Calculated properties

* diffusion of the pair of substitutional S and a vacancy on Si sites along the Σ5 (310)[001] symmetric tilt grain boundary in fluorite CoSi2: RPBE (remark: not checked against measurements) ΔE_seg (reference: same defect in bulk CoSi2, negative = segregation favored) -2.12 eV